amorphous indium zinc oxide with an atomic In:Zn ratio of 1:3, O atom (bonded to 1 In and 3 Zn; 3.07 Å from the defect) at an O vacancy holding one H (charge -1; as H on metal; the missing O was bonded to 1 In and 3 Zn; nearest metals Zn at 1.9 Å, Zn at 2.1 Å, Zn at 2.1 Å, In at 2.2 Å and Zn at 3.1 Å); HSE06 on r²SCAN geometries (remark: such values missed their lab check; a learned potential made the glass; it may ionize in a larger cell; metals trap two of the electrons, and in HSE06 such forms are almost never as stable as charge +1); ¹⁷O quadrupolar coupling constant C_Q 4.11 MHz
amorphous indium gallium zinc oxide with an atomic ratio of In:Ga:Zn = 5:1:6, In atom (bonded to 5 O at 2.09 to 2.26 Å), melt-quench model no. 7, without defects; DFT-r2SCAN (remark: such values missed their lab check, which had only other elements; a learned potential made the glass; the sign means little, as η is near 1); ¹¹⁵In nuclear quadrupole coupling constant (C_Q) 255 MHz; quadrupole asymmetry parameter η 0.96
gas-phase reaction MoH2Cp2 + cyclo[CH2SiH2CH2SiH2] → MoH(CH2SiH2CH2SiH3)Cp2, second reactant: a molecular model of a carbosilane ring of two Si; surface modeled: a low-k organosilicate; ωB97X-D3(BJ); Mo Hirshfeld charge (product) 0.43 e; partial charge on the reaction-site silicon of the product (Hirshfeld) 0.29 e
hexagonal titanium [P63/mmc, No. 194], open [1-100] step on the (0001) surface, stepped (11-29) face without reconstruction, monolayer steps, 6.5 Å terrace width, two alternating step edges averaged; r²SCAN+rVV10 on rescaled PBEsol geometries (remark: run without spin, though a magnetic state lies lower; such dipoles came out smaller than the few measured ones); step dipole per period along the edge (positive values lower the work function) 0.789 D
Ge-doped m-Hf0.75Zr0.25O2 (P21/c), 6.25 cat% Ge, fully relaxed Hf23Zr7Ge2O64 supercell, one special quasi-random structure; r²SCAN+rVV10; tr(ε^S)/3 (static, relative) 18.1; minimum principal value of the static relative permittivity tensor at fixed strain 15.2; intermediate principal value of the clamped static dielectric tensor 18.5; maximum principal value of the clamped static dielectric tensor (constant strain) 20.5
α-cristobalite SiO2(101) surface with a single-silanol density of 4.9 nm⁻², reaction O-Co(C5H5)* + H2O2 → O-Co(OOH)* + CpH (co-reactant's ligand exchange; following O-H* + CoCp2 → O-Co(C5H5)* + CpH; the grafted Co is bonded to one O and one OH of the surface), surface supercell of 1.63 nm²; ωB97M-V//r²SCAN+rVV10 (remark: not checked against measurements; the reference surface isn't in its lowest form; the reference surface relaxed to a lower form; the surface rearranged as it relaxed); adsorption energy before reaction (negative if bound) -0.57 eV; overall reaction energy, from separated reactants to separated products 0.45 eV; energy of the adsorbed products relative to the separated reactants, before desorption -0.33 eV; energy required to desorb the gaseous product 0.78 eV
orthorhombic (Pca2_1) Hf0.5Zr0.5O2(001) ferroelectric capacitor with N-terminated TiN(111) electrodes at zero bias, 8 cation planes thick, ordered alloy, rock-salt TiN strained to fit the film, abrupt single-domain model, polarization counted from cubic fluorite, with 1/2 H added for each outermost cation at its top interface, polarized toward the top interface, planes counted from the interface that the polarization points away from; r²SCAN+rVV10 (remark: not checked against measurements; an electrode reconstructed); avg. cation Bader charge, cation plane no. 1 2.62 e; avg. cation Bader charge, cation plane no. 2 2.67 e; avg. cation Bader charge, cation plane no. 3 2.67 e; avg. cation Bader charge, cation plane no. 4 2.67 e; avg. cation Bader charge, cation plane no. 5 2.67 e; avg. cation Bader charge, cation plane no. 6 2.67 e
hydroxylated α-phase Al2O3(0001) at 15.3 bridging OH per nm², reaction O-H* + GeMe4 → O-GeMe3* + CH4 (first ligand exchange), simulation cell of area 1.37 nm²; r²SCAN+rVV10; newly formed Ge–O bond distance in the final state 1.86 Å